Computed values

Task: estimate the DFT-r2SCAN result for the (210) surface plane of Ti3TaSi4 (Pm, #6).
Answer: surface energy σ 1.51 J/m²

Task: estimate the DFT-r2SCAN result for the (01-13) surface of Pt3Au3Zn2Al4 (P-3m1).
Answer: surface energy σ 1.00 J/m²

Task: estimate the DFT-HSE06 result for Mg3Be8Al6Ge2N16 (P-3m1).
Answer: minimum vertical separation between the two lowest conduction bands near the CBM (HSE06, up to 5 eV) 0.56 eV

Task: estimate the r2SCAN+rVV10 result for Pd3PtAs8 (P2_1, #4).
Answer: magnetic moment per atom 0.00 Bohr magnetons per atom

Task: estimate the HSEsol result for MgHg2Cd8TcS12 (P1, #1).
Answer: largest site-resolved magnetic moment 3.27 μ_B and magnetization 0.00 T

Task: estimate the DFT (LDA) result for interstitial C in ZrNi4Ge2 (P42/mnm).
Answer: E_bind (single C interstitial) -1.64 eV, V(host + one C atom) − V(host) 8.1 Å³ and change in the cell's net magnetic moment due to a single carbon interstitial 0.00 μ_B

Task: estimate the r2SCAN+D4 result for WTe5S4O30 (P-1, #2).
Answer: computed minimum direct band gap 1.70 eV

Task: estimate the DFT-PBEsol result for RaRhCu (Imma, #74).
Answer: theoretical density 10.80 g/cm3, E_compound − E_competing phases 116 meV/atom and total density of states (TDOS) at EF 0.44 per eV per atom

Task: estimate the r2SCAN+rVV10 result for the (10-14) surface plane of PbZn(BO3)2 (R-3, #148) (atoms: relaxed in HSE06).
Answer: ionisation energy I at the semilocal level 7.69 eV and electron affinity at the semilocal level 5.82 eV

Task: estimate the DFT-r2SCAN result for Li2Zr3N4 (R3m, #160).
Answer: magnetic moment per atom 0.00 Bohr magnetons per atom

Q: What does DFT-r2SCAN give for CaIrAl2 (Cmcm)?
A: The computed VBM–CBM gap is 0.00 eV.

Task: estimate the r2SCAN+rVV10 result for ordered K2Hg0.75Cd0.25Te (Pm-3m, #221).
Answer: bulk modulus B0 19 GPa